Simulation summary

Within PBEsol on HSE06 geometries, the C–Zn complex (C_Si–Zn_Si) in Si (silicon) (charge -1, spin 1/2, about Cs symmetry, nucleus: Si with 4 Si at 2.36 to 2.38 Å, 3.9 Å from the atom with the most spin, mean of 2 alike) is found to have an atomic spin population (Voronoi partitioning) of 0.030 electrons.